AgAl3Sb2Te2 in P-4m2, tetragonal / r2SCAN meta-GGA / ρ 4.74 g/cm^3 / ΔE vs. competing phases 15 meV/atom / cohesive energy E_c 3.24 eV/atom
TiTeSe(001) slab in P2_1/m, monoclinic / r2SCAN+D4 / electron work function 5.16 eV
YGe3(101) slab in Cmcm, orthorhombic / r2SCAN meta-GGA (remark: perhaps lowered by a distortion) / surface energy per unit area 0.98 J/m2
YTi4N4 in I4/m, tetragonal / r2SCAN meta-GGA / net spin moment 0.00 Bohr magnetons per atom
RaGe7N10 in Pc, monoclinic / r2SCAN meta-GGA / hydrogenic donor ionization energy E_D 23.5 meV / orbit radius of a donor electron in the hydrogenic model 21.8 angstrom / static relative permittivity ε_r screening a point charge 14.3
Hf2S3(131) slab in C2/m, monoclinic / r2SCAN meta-GGA / surface energy per unit area 0.60 J/m2
CoCd4Zn3Sn8Sb16 in I-4, tetragonal / r2SCAN+rVV10 / enthalpy of formation -0.03 eV/atom
Ba2Y2O5 in C2/m, monoclinic, interstitial Fe atom (Fe_i) / r2SCAN, against HSE06's band edges / E_C − E_D 0.64 eV / depth ΔE of the deepest defect level from the closer of E_c and E_v 1.73 eV